DFT results

Compound, Space group, Case, Method, Result
NaLiSeO4, I-4, -, r2SCAN meta-GGA, hole effective mass m_h* in the (001) plane 18 m_0; hole mass parallel to the c-axis 15 m_0
CaLa3Pd4, "Im-3m, #229", -, r2SCAN meta-GGA, Ca–Pd nearest-neighbor distance 3.14 angstrom; La–Pd nearest-neighbor distance 3.14 angstrom
MgNiSn, "F-43m, #216", -, r2SCAN meta-GGA, mean Bader atomic volume of magnesium 6.3 Å^3; mean Bader atomic volume of nickel 21.0 Å^3; mean Bader atomic volume of tin 28.5 Å^3
TiAu3Zn, C2/m, -, r2SCAN meta-GGA, volume per atom 16.6 Å^3/atom
Sr3Ag3Ga8, "Immm, #71", -, r2SCAN meta-GGA, partial DOS of Sr 4d states at E_F per eV and Sr atom 0.39; partial DOS of Ag 4d states at E_F per eV and Ag atom 0.053; partial DOS of Ga 4s states at E_F per eV and Ga atom 0.041; partial DOS of Ga 4p states at E_F per eV and Ga atom 0.30
GdTa6Cl18, "R-3, #148", -, r²SCAN+rVV10, hole effective mass m_h* in the (001) plane 18 m_0; hole mass parallel to the c-axis 8.4 m_0
Fr3AlF6, "Fm-3m, #225", -, HSE06 hybrid DFT, theoretical minimum direct band gap 7.80 eV; theoretical band gap including spin-orbit coupling 7.59 eV; theoretical minimum direct band gap with spin-orbit coupling 7.70 eV
AgScS2, "R-3m, #166", -, r2SCAN meta-GGA, elastic tensor component C11 86.2 GPa; elastic tensor component C12 30.2 GPa; elastic tensor component C13 46.9 GPa; elastic tensor component C33 218 GPa; elastic tensor component C44 -0.1 GPa; elastic tensor component C14 2.6 GPa
CsSnSbF6, "P3, #143", 121Sb Mössbauer spectrum, r2SCAN meta-GGA, isomer shift at Sb nuclei (InSb standard) -6.00 mm/s; signed quadrupole coupling constant (QCC) of Sb 15.51 mm/s; electric field gradient V_zz at Sb -35.4 ×10²¹ V/m²; (V_xx − V_yy)/V_zz at the Sb site 0.00
Mn6O5F7, "P1, #1", -, r²SCAN+U, elastic tensor component C24 -22.4 GPa; elastic tensor component C25 -15.4 GPa; elastic tensor component C26 -54.2 GPa; elastic tensor component C34 -24.0 GPa; elastic tensor component C35 -28.2 GPa; elastic tensor component C36 -19.2 GPa
Y3As2Se, P-3m1, -, r2SCAN meta-GGA, ⟨q_Bader⟩(Y) 1.79 e; ⟨q_Bader⟩(As) -1.93 e; ⟨q_Bader⟩(Se) -1.52 e
YRh2Sn, "Fm-3m, #225", -, r2SCAN meta-GGA, Curie transition temperature 189 K; T_MF 241 K; Curie–Weiss θ 241 K; magnon bandwidth W 593 meV
Mg8Zn2In, C2/m, -, r2SCAN meta-GGA, CIELAB lightness 93; a* (CIELAB colour) 0.00; CIE b* 0.00; C*_ab 0.00
La8Ag2Ga, C2/m, -, r2SCAN meta-GGA, bandwidth of hyperbolic dispersion 0.00 eV; interband ε_2 averaged over 800–2500 nm 53
C14H13NO4S, "P21, #4", -, r²SCAN+rVV10, theoretical minimum direct band gap 3.67 eV
Cd5GeCl12, "C2/m, #12", -, r²SCAN+rVV10 shifted to the HSE06 gap, energy at which direct absorption first reaches 1 per micrometre 4.16 eV; theoretical energy difference ΔE (absorption onset minus band gap) 0.19 eV; energy at which direct absorption first reaches 10 per micrometre 5.03 eV; direct absorption coefficient at 589 nm 0.00 per μm; ideal solar conversion efficiency of a 0.5 micron thick PV cell without phonon-assisted absorption 0.0 %
BaHf4S8, "R-3m, #166", -, r²SCAN+rVV10, 450 nm reflectance 31 %; 550 nm reflectance 18 %; 633 nm reflectance 13 %; 650 nm reflectance 12 %
KCu(SO4)2, C2/m, -, HSE06 hybrid DFT, theoretical band-gap energy 1.76 eV
Ca3Ni4Sn2, "C2/m, #12", -, r2SCAN meta-GGA, volume-normalized absorption cross section of a small nanosphere in water (400–700 nm) 25 μm²/μm³; volume-normalized absorption cross section of a small nanosphere in water (700–1350 nm) 6.9 μm²/μm³
Hf4Ti2Al3N3, "C2/c, #15", -, r2SCAN meta-GGA, product of resistivity and electron mean free path along the least favourable axis 25.7 ×10⁻¹⁶ Ω m²
BaSrHgAs2, Cmc21, -, r²SCAN+rVV10, magnitude of the Sr quadrupole coupling constant 15.6 MHz; max. NQR freq. (Sr) 2.54 MHz
MgAg6Al3, "P21/m, #11", -, r2SCAN meta-GGA, volume per atom 16.7 Å^3/atom
Gd8Rh5C12, "C2/m, #12", -, r2SCAN meta-GGA, G-modulus 58.2 GPa; Young's modulus 149 GPa; negative ratio of transverse to axial strain 0.28; mass density 8.44 g/cm3; bulk modulus −V(∂P/∂V) 111 GPa; universal anisotropy 0.50
NaLi2UCl6, "R3, #146", -, r²SCAN+U, CBM effective mass 50.00 m_0
C10H13Cl3S2Se, "P-1, #2", -, r²SCAN+rVV10, C–H nearest-neighbor distance 1.08 angstrom; shortest C–C bond length 1.39 angstrom; C–S nearest-neighbor distance 1.80 angstrom; Se–Cl nearest-neighbor distance 2.29 angstrom; H–Cl nearest-neighbor distance 2.54 angstrom
CuAu4Zn2Al, "R-3m, #166", -, r2SCAN meta-GGA, ε_2^inter(0.5 eV) 34; ε_2^inter(0.75 eV) 27; ε_2^inter(1 eV) 13; ε_2^inter(1.25 eV) 8.3; ε_2^inter(1.5 eV) 8.7; ε_2^inter(2 eV) 13
ScZrAu2Ga2, P-6m2, -, r2SCAN meta-GGA, number of electrons in occupied 4s states per Ga atom 1.2; centroid of the occupied Ga 4s PDOS (E_F = 0) -6.85 eV; number of electrons in occupied 4p states per Ga atom 2.6; centroid of the occupied Ga 4p PDOS (E_F = 0) -2.91 eV
Cs2RbSn2F7, "C2/m, #12", -, r²SCAN with spin–orbit coupling, r²SCAN energy gap with spin-orbit interaction 3.67 eV
C16H9MnO6, "P-1, #2", -, r²SCAN+rVV10, distance to the convex hull 278 meV/atom; crystal binding energy relative to isolated atoms 5.50 eV/atom; mass density 1.73 g/cm3
HfAgZn, "P4/nmm, #129", -, r2SCAN meta-GGA, wavelength of the dip in reflectivity 610 nm; dip reflectivity R_dip 56 %
K2LiAgF6, "Fm-3m, #225", -, r2SCAN meta-GGA, Li–F nearest-neighbor distance 2.01 angstrom; Ag–F nearest-neighbor distance 2.07 angstrom; K–F nearest-neighbor distance 2.89 angstrom
Ca3Rh3Zn, "Cmcm, #63", -, r2SCAN meta-GGA, ε_2^inter(0.5 eV) 36; ε_2^inter(0.75 eV) 38; ε_2^inter(1 eV) 28; ε_2^inter(1.25 eV) 29; ε_2^inter(1.5 eV) 26; ε_2^inter(2 eV) 18